First-principles data

Calculations on the (001) surface of FeSi-type RuSi (P213) (9.4 Å thick film) with PBE yield a work function of 4.5 eV.
Calculations on the (10-10) surface of PtCuSn2 (P-3m1) (10.6 Å thick film) with LDA yield a work function of 4.6 eV.